Computed values

According to LDA, La₂NF₂Br [P6̄m2] has a calculated minimum direct band gap of 1.613 eV.
According to PBEsol, GdAg₃Si₂ [P6/mmm] has an atomic volume of 18.3 Å^3/atom.
At the PET-OMAD-S (machine-learned potential) level, ordered InAs₀.₂Sb₀.₈ [R3m] shows a C44 of 18.05 GPa, a ν_H of 0.293, a hardness (Vickers, empirical estimate) of 3.122 GPa, a longitudinal wave velocity of the polycrystalline aggregate of 3.533 km s⁻¹, a polycrystalline shear wave velocity of 1.911 km s⁻¹ and a Debye temperature (elastic) of 197.3 K.
According to PBEsol, InGaAlN₃ [P3m1] (+0.75% biaxial strain in the (11-20) plane) has a calculated band-gap energy of 1.11 eV.